First-principles data

Q: What does DFT-r2SCAN give for VRuRh (P3m1)?
A: The mean Bader basin volume V_Bader of V is 9.0 Å³, the mean Bader basin volume V_Bader of Ru is 15.7 Å³ and the mean Bader basin volume V_Bader of Rh is 15.7 Å³.

Q: What does DFT-r2SCAN give for monoclinic P3Rh3Sr (#12)?
A: The mean Bader basin volume V_Bader of Sr is 18.9 Å³, the mean Bader basin volume V_Bader of Rh is 18.0 Å³ and the mean Bader basin volume V_Bader of P is 18.7 Å³.

Q: What does DFT-r2SCAN give for trigonal Ac3Mg2O9Ta (#164)?
A: The mean Bader basin volume V_Bader of Mg is 4.2 Å³, the mean Bader basin volume V_Bader of Ac is 20.7 Å³, the mean Bader basin volume V_Bader of Ta is 8.5 Å³ and the mean Bader basin volume V_Bader of O is 13.0 Å³.

Q: What does DFT-r2SCAN give for Na2(OH)I (P21/m)?
A: The mean Bader basin volume V_Bader of Na is 9.6 Å³, the mean Bader basin volume V_Bader of O is 21.1 Å³, the mean Bader basin volume V_Bader of H is 3.0 Å³ and the mean Bader basin volume V_Bader of I is 53.2 Å³.

Task: estimate the r2SCAN+rVV10 result for monoclinic Bi3ScSe6 (#11).
Answer: mean Bader basin volume V_Bader of Bi 24.6 Å³, mean Bader basin volume V_Bader of Sc 11.7 Å³ and mean Bader basin volume V_Bader of Se 31.3 Å³

Task: estimate the DFT-r2SCAN result for Yb5Pt3 (P63/mcm).
Answer: mean Bader basin volume V_Bader of Yb 18.0 Å³ and mean Bader basin volume V_Bader of Pt 32.8 Å³

Q: What does DFT-r2SCAN give for tetragonal AlZr8 (#139)?
A: The mean Bader basin volume V_Bader of Zr is 22.0 Å³ and the mean Bader basin volume V_Bader of Al is 24.9 Å³.

Task: estimate the DFT-r2SCAN result for TaMn2Ni9 (P4/mmm).
Answer: mean Bader basin volume V_Bader of Ta 12.2 Å³, mean Bader basin volume V_Bader of Mn 10.2 Å³ and mean Bader basin volume V_Bader of Ni 11.7 Å³

Task: estimate the r2SCAN+rVV10 result for Ru3(CO)6Cl6·8H2O (P-1).
Answer: mean Bader basin volume V_Bader of Ru 13.4 Å³, mean Bader basin volume V_Bader of H 2.1 Å³, mean Bader basin volume V_Bader of C 9.4 Å³, mean Bader basin volume V_Bader of O 17.4 Å³ and mean Bader basin volume V_Bader of Cl 29.9 Å³

Q: What does DFT-r2SCAN give for CsCl-type RhTi?
A: The mean Bader basin volume V_Bader of Ti is 9.6 Å³ and the mean Bader basin volume V_Bader of Rh is 20.0 Å³.

Task: estimate the DFT-r2SCAN result for YAlB4 (Pbam).
Answer: mean Bader basin volume V_Bader of Y 12.9 Å³, mean Bader basin volume V_Bader of Al 4.9 Å³ and mean Bader basin volume V_Bader of B 10.9 Å³

Task: estimate the r2SCAN+U result for Pb2MnReO6 (I4mm).
Answer: mean Bader basin volume V_Bader of Pb 21.1 Å³, mean Bader basin volume V_Bader of Mn 10.3 Å³, mean Bader basin volume V_Bader of Re 9.5 Å³ and mean Bader basin volume V_Bader of O 12.9 Å³

Q: What does r2SCAN+rVV10 give for monoclinic Bi4MnSe7 (#8)?
A: The mean Bader basin volume V_Bader of Bi is 24.4 Å³, the mean Bader basin volume V_Bader of Mn is 13.1 Å³ and the mean Bader basin volume V_Bader of Se is 31.4 Å³.

Q: What does r2SCAN+rVV10 give for trigonal FrNaRbSb (#164)?
A: The mean Bader basin volume V_Bader of Fr is 49.2 Å³, the mean Bader basin volume V_Bader of Rb is 33.7 Å³, the mean Bader basin volume V_Bader of Na is 14.3 Å³ and the mean Bader basin volume V_Bader of Sb is 75.2 Å³.

Task: estimate the DFT-r2SCAN result for monoclinic Ir2NaO8Rb3 (#12).
Answer: mean Bader basin volume V_Bader of Rb 25.3 Å³, mean Bader basin volume V_Bader of Na 8.6 Å³, mean Bader basin volume V_Bader of Ir 15.8 Å³ and mean Bader basin volume V_Bader of O 17.3 Å³

Q: What does r2SCAN+rVV10 give for monoclinic C8H12N2O4S2Zn (#4)?
A: The mean Bader basin volume V_Bader of N is 10.5 Å³, the mean Bader basin volume V_Bader of H is 5.3 Å³, the mean Bader basin volume V_Bader of Zn is 10.2 Å³, the mean Bader basin volume V_Bader of C is 7.1 Å³, the mean Bader basin volume V_Bader of O is 16.4 Å³ and the mean Bader basin volume V_Bader of S is 27.6 Å³.

Task: estimate the DFT-r2SCAN result for C14 Laves phase TbTc2.
Answer: mean Bader basin volume V_Bader of Tb 15.9 Å³ and mean Bader basin volume V_Bader of Tc 19.5 Å³

Task: estimate the r2SCAN+U result for trigonal FeO6SrTe (#163).
Answer: mean Bader basin volume V_Bader of Sr 17.7 Å³, mean Bader basin volume V_Bader of Fe 7.0 Å³, mean Bader basin volume V_Bader of Te 8.6 Å³ and mean Bader basin volume V_Bader of O 15.1 Å³

Task: estimate the r2SCAN+rVV10 result for monoclinic Br5IrRa5 (#12).
Answer: mean Bader basin volume V_Bader of Ra 35.7 Å³, mean Bader basin volume V_Bader of Ir 51.2 Å³ and mean Bader basin volume V_Bader of Br 45.2 Å³

Q: What does DFT-r2SCAN give for tetragonal Ag6InZn (#123)?
A: The mean Bader basin volume V_Bader of Ag is 17.9 Å³, the mean Bader basin volume V_Bader of Zn is 14.2 Å³ and the mean Bader basin volume V_Bader of In is 18.0 Å³.

Q: What does DFT-r2SCAN give for monoclinic La6NO5 (#12)?
A: The mean Bader basin volume V_Bader of La is 20.8 Å³, the mean Bader basin volume V_Bader of O is 13.4 Å³ and the mean Bader basin volume V_Bader of N is 15.3 Å³.

Task: estimate the r2SCAN+rVV10 result for monoclinic S6Sb3Y (#11).
Answer: mean Bader basin volume V_Bader of Y 14.2 Å³, mean Bader basin volume V_Bader of Sb 23.2 Å³ and mean Bader basin volume V_Bader of S 26.7 Å³

Task: estimate the DFT-r2SCAN result for NbCoRhIn (F-43m).
Answer: mean Bader basin volume V_Bader of Nb 14.1 Å³, mean Bader basin volume V_Bader of Co 13.6 Å³, mean Bader basin volume V_Bader of Rh 18.9 Å³ and mean Bader basin volume V_Bader of In 15.8 Å³

Task: estimate the DFT-r2SCAN result for tetragonal Al2Cu3PdTi2 (#115).
Answer: mean Bader basin volume V_Bader of Ti 10.0 Å³, mean Bader basin volume V_Bader of Pd 22.1 Å³, mean Bader basin volume V_Bader of Cu 16.9 Å³ and mean Bader basin volume V_Bader of Al 8.8 Å³

Q: What does DFT-r2SCAN give for NaSH (P21/m)?
A: The mean Bader basin volume V_Bader of Na is 9.7 Å³, the mean Bader basin volume V_Bader of H is 6.2 Å³ and the mean Bader basin volume V_Bader of S is 35.1 Å³.

Task: estimate the DFT-r2SCAN result for hexagonal SeSn3Zr5 (#193).
Answer: mean Bader basin volume V_Bader of Zr 16.8 Å³, mean Bader basin volume V_Bader of Sn 29.7 Å³ and mean Bader basin volume V_Bader of Se 22.0 Å³

Q: What does DFT-r2SCAN give for tetragonal CoTi2Zr (#123)?
A: The mean Bader basin volume V_Bader of Zr is 21.2 Å³, the mean Bader basin volume V_Bader of Ti is 13.2 Å³ and the mean Bader basin volume V_Bader of Co is 18.8 Å³.

Q: What does DFT-r2SCAN give for hexagonal Al9Fe2Sr (#191)?
A: The mean Bader basin volume V_Bader of Sr is 20.8 Å³, the mean Bader basin volume V_Bader of Fe is 34.5 Å³ and the mean Bader basin volume V_Bader of Al is 13.6 Å³.

Q: What does DFT-r2SCAN give for monoclinic Ba4CeO12Rh3 (#12)?
A: The mean Bader basin volume V_Bader of Ba is 22.9 Å³, the mean Bader basin volume V_Bader of Ce is 14.7 Å³, the mean Bader basin volume V_Bader of Rh is 10.3 Å³ and the mean Bader basin volume V_Bader of O is 12.8 Å³.

Q: What does DFT-r2SCAN give for rhombohedral CaGa12Pt6 (#166)?
A: The mean Bader basin volume V_Bader of Ca is 15.7 Å³, the mean Bader basin volume V_Bader of Pt is 22.2 Å³ and the mean Bader basin volume V_Bader of Ga is 14.6 Å³.

Task: estimate the r2SCAN+rVV10 result for C6H6ClNO2S (Cc).
Answer: mean Bader basin volume V_Bader of C 10.8 Å³, mean Bader basin volume V_Bader of H 5.2 Å³, mean Bader basin volume V_Bader of O 17.1 Å³, mean Bader basin volume V_Bader of N 17.2 Å³, mean Bader basin volume V_Bader of S 5.5 Å³ and mean Bader basin volume V_Bader of Cl 30.3 Å³

Q: What does DFT-r2SCAN give for β-lithium sodium sulfate (#159)?
A: The mean Bader basin volume V_Bader of Na is 8.6 Å³, the mean Bader basin volume V_Bader of Li is 3.2 Å³, the mean Bader basin volume V_Bader of S is 3.4 Å³ and the mean Bader basin volume V_Bader of O is 16.7 Å³.